According to r²SCAN, cadmium selenide (CdSe) (F-43m, No. 216) (under (111)[11-2] shear, all other stress components relaxed) (remark: this method missed its lab check; another distortion may set in much earlier) has a theoretical shear strength at the first true-stress peak of 2.01 GPa and a ratio of ideal shear strength to shear modulus of 0.185. According to RPBE on rescaled rev-vdW-DF2 geometries, Ir in place of one Ru atom 4.2 Å below the Ru(0001) surface (remark: the same calculation in rev-vdW-DF2 missed its lab check on pure metals) has a reaction energy ΔE for host + Ir(s) → Ir-substituted host + Ru(s) of -0.24 eV. According to harmonic transition-state theory on r2SCAN+rVV10//rev-vdW-DF2, the decomposition step of surface-bound cyclic C(CHC)CHCHCHCH to cyclic C(CC)CHCHCHCH plus adsorbed H on Al/Ru-terminated RuAl(110) (remark: the same calculation in rev-vdW-DF2 missed its lab check on barriers; the slab's lower magnetic state isn't used) has a log10(k1/s⁻¹), forward step, T = 200 °C of 6.6, a log10(k1/s⁻¹), forward step, T = 300 °C of 7.7, a log10(k1/s⁻¹), forward step, T = 400 °C of 8.5 and a log10(k_rev/s⁻¹) at 300 °C, per site at unit coverages of 6.2. According to PBEsol ΔSCF on r2SCAN+rVV10 geometries, an N atom (in C11H24N3Zr; bonded to 2 C and Zr; N-C 1.44 to 1.45 Å, N-Zr 2.11 Å) of reacted ZrCp(NMe2)3 (turned into C11H24N3Zr (with H from the slab, on O)) on hydroxylated anatase TiO2(001) at a terminal OH coverage of 4.7 nm⁻² (adsorption density 0.78 nm⁻²) (remark: its lab check passed, but had no case like this; the real surface's full reconstruction is left out; other products may be lower) has a BE(N 1s) relative to E_vac of the surface prior to adsorption (single-line experimental calibration) of 402.62 eV. According to HSE06 on r2SCAN geometries, an O atom (bonded to 3 In and 1 Zn; 2.69 Å from the defect) at an O vacancy holding one H (charge -1; as H on metal; the missing O was bonded to 3 In and 1 Zn; nearest metals In at 2.1 Å, In at 2.1 Å, In at 2.4 Å, Zn at 2.4 Å and Zn at 3.0 Å) in glassy InGaZnO4 (remark: such values missed their lab check; a learned potential made the glass; it may ionize in a larger cell; metals trap two of the electrons, and in HSE06 such forms are almost never as stable as charge +1) has a C_Q (e²qQ/h) of ¹⁷O of 2.38 MHz. According to HSE06+D3(BJ), an O vacancy with added H near the interface of amorphous Al2O3 on monolayer MoS2 (1.5 Å into the amorphous Al2O3 from interface 1) (remark: one site in one model; shallow levels aren't counted; the passivant doesn't stay bonded at the defect; includes a wider rearrangement of the stack; its depth differs with its charge) has a most stable charge state for EF at the valence band maximum of monolayer MoS2 of 3 e and an equilibrium charge state (EF at the 1L-MoS2 CBM) of 1 e. According to r2SCAN+rVV10//rev-vdW-DF2, the reaction Ni(tmeda)Cl2(g) + 2 Al(C2H5)3(g) → Ni(s) + 2 Al(C2H5)2Cl(g) + tmeda(g) + C2H4(g) + C2H6(g) (tmeda: tetramethylethylenediamine) (remark: this method missed its lab check, putting depositions too far uphill) has a reaction free energy at 200 °C with each gas at 1 bar of -2.50 eV, a reaction free energy at 300 °C with each gas at 1 bar of -2.81 eV and a reaction free energy at 400 °C with each gas at 1 bar of -3.10 eV. At the r²SCAN level, Cr diffusing interstitially in molybdenum phosphide (MoP) (P-6m2, No. 187) (remark: not checked against measurements) shows a migration barrier Em (∥ [001]) of 1.02 eV, an activation energy for migration in three dimensions of 1.82 eV and a dissolution energy of Cr at the rate-limiting saddle point (reference: bulk chromium) of 6.04 eV. At the HISS level, an N dangling bond (backed by two Si) near the interface of Si3N4 on the polar faces of GaN (2.7 Å into the amorphous Si3N4 from interface 1, the Ga face, (0001), of GaN against Si3N4, total charge 0, reaction: N-H + H′2 → N-H′ + HH′) (remark: one path at one site in one model; only one step of a longer route, starting from an intermediate; not checked against measurements) shows a ΔE = E_final − E_initial of 0.00 eV. At the PBEsol on r2SCAN+rVV10 geometries level, a short-circuited W(110)/Hf0.5Zr0.5O2(001)/W(110) capacitor with a polar Pca2_1 film (8 cation planes thick, ordered alloy, bcc W strained to fit the film, single domain, polarization counted from cubic fluorite, with Sn in place of all the outermost cations at its top interface, at the bottom electrode) (remark: the same calculation in r2SCAN+rVV10 missed its lab check; an interface reacted; includes any change in the interface's bonding) shows a ΔΦB for electrons (P away from electrode − P toward electrode) of -0.27 eV. According to RPBE on r2SCAN+rVV10 geometries, (0001)-oriented wurtzite ZnO between short-circuited titanium-terminated TiN(111) electrodes (8 cation layers thick, rock-salt TiN strained to match the film, single domain) (remark: the same calculation in r2SCAN+rVV10 missed its lab check; an interface reacted; sensitive to the k-mesh; carriers spilled into the film in r2SCAN+rVV10, so barriers and fields reflect a pinned band edge, not the interface; includes any change in the interface's bonding) has a ΔΦB for electrons (P away from electrode − P toward electrode) of -0.43 eV. According to PBEsol (partly with r2SCAN force constants) + T-matrix and Boltzmann transport, substitutional B on the In site in bixbyite indium(III) oxide (C2-symmetric In site, q = +3, 1 unpaired electron(s), off-centre B, no free-carrier scattering, 1×10²⁰ cm⁻³) (remark: the same calculation in r2SCAN missed its lab check on dopants that give free carriers; the defect's scattering is probably a little low; leaves out scattering by the defect's spin or reorientation; rough, as an atom is too loosely held to be harmonic) has a lattice thermal conductivity at 300 K with defect scattering from force-constant changes only of 8.44 W/m-K. According to LAK on r2SCAN geometries, a Ga atom (neighbours O at 1.86, 1.87 and 1.90 Å; H at 1.56 Å; nearest metal Ga at 2.99 Å; 1.56 Å from the defect) at interstitial H (charge -1; as H on metal; nearest metals Ga at 1.6 Å, Zn at 2.2 Å, Zn at 2.6 Å, Ga at 3.1 Å and Ga at 3.2 Å) in amorphous 1:2:1 indium-gallium-zinc oxide (remark: such values missed their lab check; a learned potential made the glass; usually not the lowest form at this charge; includes a lasting rearrangement of the glass) has a ⁷¹Ga C_Q of -20.0 MHz and an electric field gradient asymmetry parameter of 0.67. According to r2SCAN+rVV10, zinc blende ZnS with Mg on 25% of the cation sites (stress-free, one quasi-random Zn36Mg12S48 cell) has a mean net Bader charge of Zn of 0.97 e, a mean net Bader charge of Mg of 1.67 e and a mean net Bader charge of S of -1.14 e. At the HISS level, interstitial N in ordered Hf0.5Zr0.5O2 (Pc, No. 7) (spin state with total moment 1 μB for defect charge +2 and 0 μB for defect charge +1, metastable form of the defect at charge +1) (remark: such values missed their lab check) shows an E_rel (q = +2, from the q = +1 geometry) of 1.65 eV, a Huang-Rhys parameter for charge state +2, from the relaxed geometry of charge state +1 of 42, an energy of the effective phonon mode at charge +2, 1D configuration coordinate for the +2/+1 transition of 35 meV, an E_rel (q = +1, from the q = +2 geometry) of 1.94 eV, a Huang-Rhys parameter for charge state +1, from the relaxed geometry of charge state +2 of 37 and an energy of the effective phonon mode at charge +1, 1D configuration coordinate for the +2/+1 transition of 49 meV. According to rev-vdW-DF2, an ordered monolayer of the phosphonic acid C11H26NO3P (R-PO(OH)2 → RPO3H* + ½ H2, R = 11-aminoundecyl) on clean TiN(100) (remark: this kind of calculation missed its lab check) has a molecular areal density of lowest energy per molecule (candidates 3.2, 3.74 and 4.48) of 4.48 molecules/nm². According to r2SCAN+rVV10//rev-vdW-DF2, the reaction HfCpCl3(g) + 3 SiH2Cl2(g) → HfSi(s) + CpH(g) + 2 SiHCl3(g) + 3 HCl(g) (remark: this method missed its lab check, putting depositions too far uphill) has a reaction energy without zero-point or thermal corrections of 3.93 eV, a reaction free energy at 200 °C with each gas at 1 bar of 2.84 eV, a reaction free energy at 300 °C with each gas at 1 bar of 2.62 eV and a reaction free energy at 400 °C with each gas at 1 bar of 2.40 eV. At the r²SCAN level, interstitial H near the SiO2/Ge(001) interface (4.2 Å into Ge, measured from interface 2, 2 Ge bonds (q = +1), 1 Ge bonds (q = -1)) (remark: one site in one model; its depth differs with its charge; the same calculation in HSE06 missed its lab check) shows an energy of the +1/0 charge transition level above the valence-band maximum of germanium of 0.17 eV and an energy of the 0/-1 charge transition level above the valence-band maximum of germanium of 0.18 eV. According to optB86b-vdW on r2SCAN geometries, vacancy-assisted Sn migration in tantalum nitride (TaN) (P-6m2, No. 187) (on the N sublattice, in a pair with one N vacancy) (remark: the same calculation in r2SCAN missed its lab check; may not be converged with the cell's size; a structure wasn't relaxed in its final electronic state) has an activation energy for diffusion with a frozen-in vacancy concentration of 3.69 eV. According to LAK on r2SCAN geometries, an O atom (bonded to 2 In and 2 Ga; 3.22 Å from the defect) at an O vacancy (charge +2; the missing O was bonded to 1 In and 2 Ga; nearest metals Ga at 1.9 Å, Ga at 2.1 Å, In at 2.1 Å, In at 3.3 Å and Ga at 3.5 Å) in amorphous 3:2:1 indium-gallium-zinc oxide (remark: such values missed their lab check; a learned potential made the glass; includes a lasting rearrangement of the glass) has a C_Q (e²qQ/h) of ¹⁷O of 2.79 MHz. According to r2SCAN on r2SCAN+rVV10 geometries, a Nb atom (bonded to 5 Cl, and to O of the surface) of intact adsorbed NbCl5 on (101)-oriented α-cristobalite SiO2 with surface concentrations of 2.4 × 10¹⁴ OSi(CH3)3/cm² and 2.4 × 10¹⁴ OH/cm² (adsorption density 0.61 nm⁻²) (remark: one of several forms of this termination; less sure, as electrons probably drifted into a level that the hole pulls down) has a net Bader charge of the core-ionized niobium atom, core-hole charge included of 2.14 e and a screening electrons gained by the adsorbate with the core hole (Bader count, which overstates charge transfer) of 0.33. According to r2SCAN ΔSCF, an added Y atom (bonded to 5 O at 2.12 to 2.39 Å and 1 Mo at 3.46 Å; 2.4 Å into the amorphous Al2O3 from the electrode's outer plane) at Y on Al's site (2.4 Å into the amorphous Al2O3 from the electrode's outer plane) in a stack of Mo(110)/a-Al2O3/Mo(110) (+6.2 O/nm²) (remark: atoms' shifts narrowly missed their lab check; one small model of the interface; the stack has a lower, rebuilt form; the oxide's binding energies are probably too high) has an Y 3d core-level shift relative to the free YF3 molecule (solid BE from EF, molecular BE from E_vac) of -9.16 eV. According to r2SCAN+rVV10, a shorted capacitor of wurtzite Al0.67Sc0.33N (0001) between Pt(111) electrodes (8 cation planes thick, ordered alloy with zigzag chains of the rarer cation, fcc Pt strained to fit the film, abrupt single-domain model, polarized from bottom to top, with one added H atom in the layer of cation plane 4 from the bottom, one per 55 Å², neutral cell, planes counted from the interface that the polarization points away from) (remark: not checked against measurements) has a defect-induced band shift in cation layer 1 with respect to the Fermi level of -0.22 eV, a defect-induced band shift in cation layer 2 with respect to the Fermi level of -0.38 eV, a defect-induced band shift in cation layer 3 with respect to the Fermi level of -0.52 eV, a defect-induced band shift in cation layer 4 with respect to the Fermi level of -0.87 eV, a defect-induced band shift in cation layer 5 with respect to the Fermi level of -0.62 eV and a defect-induced band shift in cation layer 6 with respect to the Fermi level of -0.46 eV. According to HSE, Zr on Al's site next to interstitial H in wurtzite AlN (P63mc) (charge +1, spin 1/2, about Cs symmetry, nucleus: Al with 4 N at 1.88 to 1.90 Å, 4.06 Å from the atom with the most spin) (remark: this charge is never the stable one; the isotropic part lacks core polarization) has an isotropic ²⁷Al HFCC of 19.3 MHz and a b(²⁷Al) = (A∥ − A_iso)/2 of 2.19 MHz. At the DD-PBE0 on HSE06 geometries level, Sc on Hf's site next to Ta on Hf's site in monoclinic HfO2 (P21/c) (charge +1, spin 1/2, about C1 symmetry) shows a sum of Hf atomic spin populations of -0.03 electrons, a sum of O atomic spin populations of 1.04 electrons, a sum of Sc atomic spin populations of -0.01 electrons and a sum of Ta atomic spin populations of 0.00 electrons. At the r2SCAN+rVV10 on rescaled rev-vdW-DF2 geometries level, Ta_Ti defect at a depth of 1.0 Å in Si-terminated C49-TiSi2(021) (a<c<b cell choice) (remark: the same calculation in rev-vdW-DF2 missed its lab check on pure metals; the real surface would probably be partly covered by its own adatoms) shows a reaction energy ΔE for host + Ta(s) → Ta-substituted host + Ti(s) of 0.49 eV and an E_segr from a like site at 4.5 Å depth to this site (negative if exothermic) of -0.09 eV. At the HSE06 on r2SCAN+rVV10 geometries level, Mg/Hf co-substituted wurtzite-type AlN with cation fractions x_Mg = 12.5% and x_Hf = 12.5% and the dopants segregated into completely filled [0001] columns (Al36Mg6Hf6N48 cell relaxed to zero stress, spatially uniform P reversal passing through the layered hexagonal configuration) (remark: not checked against measurements) shows a transition-state energy for polarization switching, relative to the initial polar state of 143.9 meV per formula unit. According to DD-PBE0 on HSE06 geometries, substitutional Au on the Si site in zincblende silicon carbide (3C polytype, charge +2, spin 1/2, about C3v symmetry, nucleus: Si with 4 C at 1.88 to 1.89 Å, 3.43 Å from the atom with the most spin, mean of 3 alike) (remark: the isotropic part lacks core polarization) has an isotropic hyperfine constant a(²⁹Si) of 2.44 MHz and a silicon-29 dipolar hyperfine coupling constant (A∥ − A_iso)/2 of -0.22 MHz. According to r2SCAN+rVV10, an O dangling bond (backed by one Al) with added H near the interface of amorphous Al2O3 on monolayer WSe2 (1.0 Å from interface 2 on the amorphous Al2O3 side) (remark: one site in one model; a nearby site is lower; a lower state of another sort isn't counted; includes a wider rearrangement of the stack; the defect moves or rebonds away from this site; a lower structure may be missing; not checked against measurements) has a binding energy (positive if bound) relative to interstitial H 4.8 Å into the amorphous Al2O3 (Fermi level at the VBM of monolayer WSe2) of 1.77 eV, a binding energy (positive if bound) relative to interstitial H 4.8 Å into the amorphous Al2O3 (Fermi level at mid-gap of monolayer WSe2) of 1.77 eV and a binding energy (positive if bound) relative to interstitial H 4.8 Å into the amorphous Al2O3 (Fermi level at the CBM of monolayer WSe2) of 1.49 eV. At the HSE level, substitutional Te on the O site in α-aluminum oxide (R-3c, No. 167) (spin state with total moment 1 μB for defect charge +3 and 0 μB for defect charge +2, metastable form of the defect at charge +2) (remark: one charge is never the lowest (negative U); such values missed their lab check) shows a luminescence band width at 0 K for capture of an electron by the defect with charge +3 of 0.66 eV and an emission FWHM at 0 K for hole capture in charge state +2 of 0.64 eV. At the ωB97M-V//r2SCAN+rVV10 level, ZrCl4 on a free-standing MoSe2 monolayer (0.66 intact molecules per nm²) (remark: not checked against measurements) shows an adsorption energy, negative when adsorption is favourable of -0.57 eV. According to HSE06 ΔSCF on r2SCAN geometries, an O atom (neighbours In at 2.14 Å (which has 6 O), In at 2.15 Å (7 O), In at 2.19 Å (6 O), In at 2.26 Å (5 O)) in amorphous In-Zn oxide (In:Zn = 5:1) (defect-free, quenched sample 6) (remark: not checked against measurements; a learned potential made the glass) has an O 1s chemical shift in binding energy, referenced to the average of all O sites in the defect-free film of -0.01 eV.